Calculated properties

SG4 gives a Zn(Al) center (site 1 of 3) in rhombohedral Mg5Al9 in R-3m, No. 166 (1 out of 36) a substitution energy of -0.16 eV.
r2SCAN predicts that the (0 1 0) surface plane of orthorhombic MgCd2Se3 in Imm2, No. 44 (19.2 Å thin film) has a surface energy γ of 0.38 J m-2.
r2SCAN gives Rh4CuNi3Al4 in Amm2 a volume of 15.1 Å3/atom.
AM05 predicts that MnFeCo3PtNi2 in P2/m has a magnetic moment of 1.58 μB per atom.
MS-PBEl gives D024 TiPt3 in P63/mmc (remark: doubtful: the average over energy may be far from the value at the Fermi level itself, and can even change the other way) an electronic density of states near the Fermi level (within about 0.4 eV) of 0.490 states/eV per atom.
r2SCAN gives a Pt(Nb) center in cubic Sr2AlNbO6 in Fm-3m, No. 225 (1 out of 4) a substitution energy of 9.98 eV.
PBEsol gives a neutral Sc(In) center (site 1 of 2) in trigonal ScIn2AlN4 in P3m1, No. 156 (supercell size: 32 atoms, reference: pure elements) a formation energy E_f of -3.46 eV.
r2SCAN gives the (1 1 1) surface plane of cubic K2VBr6 in Fm-3m, No. 225 (5.9 Å thin film) an average nearest-neighbor distance of 2.687 angstrom, a separation of the film's two opposite outermost atomic planes of 2.895 angstrom and a minimum distance between any two atoms of 2.488 angstrom.
r2SCAN predicts that a Sb(Ti) center in tetragonal Li2Ag2TiS4 in I-42m, No. 121 (1 out of 4) has a calculated widest band gap in the vicinity of the Fermi level of 0.963 eV and a calculated energy gap between occupied and unoccupied states of 0.413 eV.
PBEsol predicts that a Cr(Cd) center in stannite Cu2CdSnS4 (1 out of 4) has a net μ_spin per cell of 3.928 μ_B and a largest atomic spin magnetic moment of 3.308 μ_B.
r2SCAN gives the (010) surface of PtPd5 in C2/m (12.4 Å film) an average nearest-neighbor distance of 2.702 angstrom, a separation of the film's two opposite outermost atomic planes of 10.90 angstrom and a minimum distance between any two atoms of 2.674 angstrom.
r2SCAN gives a neutral v(Co) center (11-fold site) in hexagonal CaCo6Sb4 in P-6m2, No. 187 (supercell size: 33 atoms, reference: pure elements) a formation energy E_f of 0.29 eV.
HSE06 predicts that the (0 0 1) surface plane of monoclinic La4RhIn in C2/c, No. 15 (11.2 Å thin film) has a vacuum work function of 2.70 eV.
PBEsol predicts that the (100) surface of V3Mo8 in C2/m (9.4 Å film) has an electronic density of states near the Fermi level (within about 0.2 eV) of 0.841 states/eV per atom.
r2SCAN gives a neutral v(Cu) center (site 1 of 3) in tetragonal Sr2Cu4Ga3Sn in P-4m2, No. 115 (30 atoms/cell) an electronic density of states near the Fermi level (within about 0.4 eV) of 0.420 states/eV per atom.
SCAN+rVV10 gives a neutral Y(Sc) center (site 2 of 3) in monoclinic YSc3In3N7 in Cm, No. 8 (supercell size: 42 atoms, reference: pure elements) (remark: doubtful: it includes the strain energy of another functional's geometry) a formation energy E_f of 0.35 eV.
r2SCAN predicts that tetragonal Rb2SnBr5Cl in I4mm, No. 107 has an average electron effective mass of 0.39 m0.
PBEsol gives rhombohedral Sc2In2S in R-3m, No. 166 a calculated VBM–CBM gap of 0.00 eV.
r2SCAN gives a neutral v(Sr) center (site 2 of 2) in tetragonal ordered Sr4As0.5P2.5 in I-4, No. 82 (28 atoms/cell) a mean outward relaxation of the nearest neighbours around the defect of -0.042 angstrom and a maximum host-atom displacement Δr_max of 0.594 angstrom.
HSE06 predicts that the (10-10) surface plane of hexagonal Hf3Co2Au3 in P-62m, No. 189 (18.0 Å thin film) (remark: doubtful: it includes the strain energy of another functional's geometry) has a surface energy γ of 2.41 J m-2.
PBEsol predicts that tetragonal ZnO in I4/m, No. 87 has a formation energy of -1.38 eV per atom. Experiment gives ZnO (zincite, P63mc) a formation enthalpy of -348.28 kJ/mol (298 K).
HSEsol predicts that the (11-20) surface plane of rhombohedral AuSn2Sb in R3m, No. 160 (6.2 Å thin film) (remark: doubtful) has an electronic density of states near the Fermi level (within about 0.2 eV) of 0.344 states/eV per atom.
WC predicts that an Al(Zn) center (site 2 of 4) in triclinic Cd2Zn4STe5 in P1, No. 1 (1 out of 8) (remark: doubtful: it includes the strain energy of another functional's geometry) has a substitution energy of 0.96 eV.
HSE06 predicts that a neutral Ta(Zr) center (site 1 of 2) in a sheet of Zr2TaSnSe8 (36 atoms/cell) has a vacuum work function of 5.40 eV.